Calculated properties

According to PBEsol, a (110) film of CaLaCd2 (about 11 Å thick) has a work function of 3.23 eV.
At the PBEsol level, NiFe(11-20) surface (space group P-6m2) (d$_{slab}$ = 4.9 Å) shows a work function of 4.39 eV.
At the WC level, the (001) surface of rock-salt HfC (space group Fm-3m) (7.0 Å film) shows a work function of 4.00 eV. Experimentally, HfC (Fm-3m) has a work function of 3.47 eV (298 K).
According to revPBE, TiPtSi(110) surface (space group F-43m) (d$_{slab}$ = 4.2 Å) has a work function of 3.97 eV.